Computed values

At the r2SCAN on HSE06 geometries level, interstitial Ga in zinc-blende GaP [F-43m] (charge 0, spin 1/2, about Cs symmetry, nucleus: P with 5 Ga at 2.37 to 2.62 Å, 2.43 Å from the atom with the most spin, mean of 2 alike) (remark: this charge is never the stable one; the state is in doubt; the isotropic part lacks core polarization) shows an isotropic hfcc a(³¹P) of 192 MHz and a ³¹P anisotropic hyperfine coupling constant b (A∥ = a + 2b) of 7.90 MHz. At the DD-PBE0 on HSE06 geometries level, interstitial P in cubic InP [F-43m] (charge 0, spin 1/2, about Cs symmetry, nucleus: P with 4 In at 2.55 to 2.58 Å, 3.4 Å from the atom with the most spin, mean of 2 alike) (remark: the isotropic part lacks core polarization) shows an isotropic hfcc a(³¹P) of 82.4 MHz and a ³¹P anisotropic hyperfine coupling constant b (A∥ = a + 2b) of 6.75 MHz. According to HSE, P on N's site next to a vacancy of N in wurtzite GaN [P63mc] (charge 0, spin 1/2, about Cs symmetry, nucleus: P with 4 Ga at 2.21 to 2.26 Å, part of the defect, 3.57 Å from the atom with the most spin) (remark: the isotropic part lacks core polarization) has an isotropic hfcc a(³¹P) of -21.1 MHz and a ³¹P anisotropic hyperfine coupling constant b (A∥ = a + 2b) of -1.55 MHz. According to PBEsol on HSE06 geometries, P substituting for Si in sinoite (Si2N2O) (charge -2, spin 1/2, about C1 symmetry, nucleus: P with 1 O at 1.63 Å and 1 N at 1.76 Å, part of the defect and with the most spin) (remark: this charge is never the stable one; the isotropic part lacks core polarization; in a test radical the isotropic part was over 25% off the all-electron value) has an isotropic hfcc a(³¹P) of 202 MHz and a ³¹P anisotropic hyperfine coupling constant b (A∥ = a + 2b) of 275 MHz. According to PBEsol on HSE06 geometries, a complex of C substituting for Si and P substituting for Si in α-quartz SiO2 [P3221] (charge 0, spin 1/2, about C1 symmetry, nucleus: P with 4 O at 1.45 to 1.58 Å, part of the defect, 4.01 Å from the atom with the most spin) (remark: this charge is never the stable one; the isotropic part lacks core polarization; in a test radical the isotropic part was over 25% off the all-electron value) has an isotropic hfcc a(³¹P) of 3.49 MHz and a ³¹P anisotropic hyperfine coupling constant b (A∥ = a + 2b) of 0.39 MHz. At the r2SCAN on HSE06 geometries level, P substituting for Si in β-Si3N4 [P63/m] (charge -2, spin 1/2, about C1 symmetry, nucleus: P with 2 N at 1.73 to 1.76 Å, part of the defect and with the most spin) (remark: this charge is never the stable one; the isotropic part lacks core polarization) shows an isotropic hfcc a(³¹P) of 444 MHz and a ³¹P anisotropic hyperfine coupling constant b (A∥ = a + 2b) of 256 MHz.